Computed values

We ran r2SCAN meta-GGA on SrCa₃Pb₂ [Pmc2₁, no. 26] and found that its ⟨q_Bader⟩(Sr) is 1.31 e, its ⟨q_Bader⟩(Ca) is 1.31 e and its ⟨q_Bader⟩(Pb) is -2.62 e.

We ran r²SCAN+rVV10 on TlBr₃ [C2/m, no. 12] and found that its ⟨q_Bader⟩(Tl) is 1.15 e and its ⟨q_Bader⟩(Br) is -0.38 e.

We ran r2SCAN meta-GGA on BaAlGeF [P4/nmm, no. 129] and found that its ⟨q_Bader⟩(Ba) is 1.54 e, its ⟨q_Bader⟩(Al) is 1.62 e, its ⟨q_Bader⟩(Ge) is -2.31 e and its ⟨q_Bader⟩(F) is -0.86 e.

When BaPdAuSn2 [P4/nmm] is calculated with r2SCAN meta-GGA, the ⟨q_Bader⟩(Ba) is 1.29 e, the ⟨q_Bader⟩(Pd) is -0.90 e, the ⟨q_Bader⟩(Au) is -0.83 e and the ⟨q_Bader⟩(Sn) is 0.22 e.

We ran r²SCAN+U on ZnCoF₅ [C2/c, no. 15] and found that its ⟨q_Bader⟩(Zn) is 1.57 e, its ⟨q_Bader⟩(Co) is 2.01 e and its ⟨q_Bader⟩(F) is -0.72 e.

When MoC4O4F6 [P-1] is calculated with r²SCAN+U+rVV10, the ⟨q_Bader⟩(Mo) is 1.51 e, the ⟨q_Bader⟩(C) is 1.86 e, the ⟨q_Bader⟩(O) is -1.24 e and the ⟨q_Bader⟩(F) is -0.67 e.

When LaScMgSn₂ [I4̄m2, no. 119] is calculated with r2SCAN meta-GGA, the ⟨q_Bader⟩(La) is 1.45 e, the ⟨q_Bader⟩(Sc) is 1.35 e, the ⟨q_Bader⟩(Mg) is 1.44 e and the ⟨q_Bader⟩(Sn) is -2.12 e.

We ran r2SCAN meta-GGA on GeO₂ [Pna2₁, no. 33] and found that its ⟨q_Bader⟩(Ge) is 2.54 e and its ⟨q_Bader⟩(O) is -1.27 e.

We ran r2SCAN meta-GGA on Hf₂GeSb [R3m, no. 160] and found that its ⟨q_Bader⟩(Hf) is 1.56 e, its ⟨q_Bader⟩(Ge) is -1.79 e and its ⟨q_Bader⟩(Sb) is -1.33 e.

When Nb₅Fe₆Al [Immm, no. 71] is calculated with r2SCAN meta-GGA, the ⟨q_Bader⟩(Nb) is 0.78 e, the ⟨q_Bader⟩(Fe) is -0.84 e and the ⟨q_Bader⟩(Al) is 1.14 e.

We ran r²SCAN+U on Np₂CmO₆ [C2, no. 5] and found that its ⟨q_Bader⟩(Np) is 2.65 e, its mean net atomic charge of curium from Bader analysis is 2.17 e and its ⟨q_Bader⟩(O) is -1.24 e.

When CsLiTlBr₃ [P2₁/m, no. 11] is calculated with r²SCAN+rVV10, the ⟨q_Bader⟩(Cs) is 0.84 e, the ⟨q_Bader⟩(Li) is 0.90 e, the ⟨q_Bader⟩(Tl) is 0.67 e and the ⟨q_Bader⟩(Br) is -0.80 e.

When Np₃ZrP₄ [Cmmm, no. 65] is calculated with r2SCAN meta-GGA, the ⟨q_Bader⟩(Np) is 1.58 e, the ⟨q_Bader⟩(Zr) is 1.81 e and the ⟨q_Bader⟩(P) is -1.64 e.

When MnVO₄ [Cmcm, no. 63] is calculated with r²SCAN+U, the ⟨q_Bader⟩(Mn) is 1.92 e, the ⟨q_Bader⟩(V) is 2.30 e and the ⟨q_Bader⟩(O) is -1.06 e.

We ran r2SCAN meta-GGA on Cu₂MnSnSeS₃ [Cm, no. 8] and found that its ⟨q_Bader⟩(Cu) is 0.51 e, its ⟨q_Bader⟩(Mn) is 1.18 e, its ⟨q_Bader⟩(Sn) is 1.44 e, its ⟨q_Bader⟩(Se) is -0.79 e and its ⟨q_Bader⟩(S) is -0.95 e.

We ran r2SCAN meta-GGA on Mg₃TiPd₁₂ [P4/mmm, no. 123] and found that its ⟨q_Bader⟩(Mg) is 1.62 e, its ⟨q_Bader⟩(Ti) is 1.60 e and its ⟨q_Bader⟩(Pd) is -0.54 e.

We ran r2SCAN meta-GGA on SrCuF₄ [I4/mcm, no. 140] and found that its ⟨q_Bader⟩(Sr) is 1.73 e, its ⟨q_Bader⟩(Cu) is 1.38 e and its ⟨q_Bader⟩(F) is -0.78 e.

We ran r2SCAN meta-GGA on K2PbIn2O6 [C2/m] and found that its ⟨q_Bader⟩(K) is 0.85 e, its ⟨q_Bader⟩(Pb) is 2.04 e, its ⟨q_Bader⟩(In) is 1.90 e and its ⟨q_Bader⟩(O) is -1.26 e.

When Nb₂WCo₉ [P4/mmm, no. 123] is calculated with r2SCAN meta-GGA, the ⟨q_Bader⟩(Nb) is 1.21 e, the ⟨q_Bader⟩(W) is 0.74 e and the ⟨q_Bader⟩(Co) is -0.35 e.

When BiPdSbO₆ [P3̄1c, no. 163] is calculated with r2SCAN meta-GGA, the ⟨q_Bader⟩(Bi) is 2.13 e, the ⟨q_Bader⟩(Pd) is 1.52 e, the ⟨q_Bader⟩(Sb) is 3.02 e and the ⟨q_Bader⟩(O) is -1.11 e.

We ran r²SCAN+rVV10 on KOsH₂Br₈ [P1̄, no. 2] and found that its ⟨q_Bader⟩(K) is 0.87 e, its ⟨q_Bader⟩(Os) is 1.28 e, its ⟨q_Bader⟩(H) is 0.21 e and its ⟨q_Bader⟩(Br) is -0.32 e.

We ran r2SCAN meta-GGA on Pd3Au13 [Amm2] and found that its ⟨q_Bader⟩(Pd) is 0.07 e and its ⟨q_Bader⟩(Au) is -0.02 e.

When BiMgO₂F [P2₁/m, no. 11] is calculated with r2SCAN meta-GGA, the ⟨q_Bader⟩(Bi) is 1.91 e, the ⟨q_Bader⟩(Mg) is 1.76 e, the ⟨q_Bader⟩(O) is -1.40 e and the ⟨q_Bader⟩(F) is -0.88 e.

When BeTe [P4₂/mnm, no. 136] is calculated with r2SCAN meta-GGA, the ⟨q_Bader⟩(Be) is 1.55 e and the ⟨q_Bader⟩(Te) is -1.55 e.

When Sc5AsTe5 [C2/m] is calculated with r²SCAN+rVV10, the ⟨q_Bader⟩(Sc) is 1.62 e, the ⟨q_Bader⟩(As) is -1.85 e and the ⟨q_Bader⟩(Te) is -1.25 e.

We ran r2SCAN meta-GGA on Ca₂Pd₃ZnGa₄ [P4̄m2, no. 115] and found that its ⟨q_Bader⟩(Ca) is 1.44 e, its ⟨q_Bader⟩(Pd) is -1.03 e, its ⟨q_Bader⟩(Zn) is -0.13 e and its ⟨q_Bader⟩(Ga) is 0.08 e.

We ran r2SCAN meta-GGA on Ba₂PtSi [P2₁/m, no. 11] and found that its ⟨q_Bader⟩(Ba) is 1.16 e, its ⟨q_Bader⟩(Pt) is -1.77 e and its ⟨q_Bader⟩(Si) is -0.54 e.

When Ba3NiSb2O9 [P-3m1] is calculated with r²SCAN+U, the ⟨q_Bader⟩(Ba) is 1.59 e, the ⟨q_Bader⟩(Ni) is 1.41 e, the ⟨q_Bader⟩(Sb) is 3.01 e and the ⟨q_Bader⟩(O) is -1.36 e.

We ran r²SCAN+rVV10 on SrYAuTeSe₂ [Cmcm, no. 63] and found that its ⟨q_Bader⟩(Sr) is 1.51 e, its ⟨q_Bader⟩(Y) is 1.93 e, its ⟨q_Bader⟩(Au) is -0.40 e, its ⟨q_Bader⟩(Te) is -0.85 e and its ⟨q_Bader⟩(Se) is -1.10 e.

When SrSnS2 [P21/c] is calculated with r²SCAN+rVV10, the ⟨q_Bader⟩(Sr) is 1.54 e, the ⟨q_Bader⟩(Sn) is 0.95 e and the ⟨q_Bader⟩(S) is -1.25 e.

We ran r2SCAN meta-GGA on PdPtGe₂ [P3̄m1, no. 164] and found that its ⟨q_Bader⟩(Pd) is -0.30 e, its ⟨q_Bader⟩(Pt) is -0.75 e and its ⟨q_Bader⟩(Ge) is 0.53 e.

We ran r²SCAN+rVV10 on In(NH3)3Cl3 [P-1] and found that its ⟨q_Bader⟩(In) is 1.81 e, its ⟨q_Bader⟩(N) is -1.20 e, its ⟨q_Bader⟩(H) is 0.44 e and its ⟨q_Bader⟩(Cl) is -0.72 e.